Computed values

At the DFT-r2SCAN level, SrNiIn4 (Cmcm, orthorhombic) shows an incompressibility of 56 GPa.
At the DFT-r2SCAN level, Lu3C2Sb (P63/mmc, hexagonal) shows an incompressibility of 97 GPa.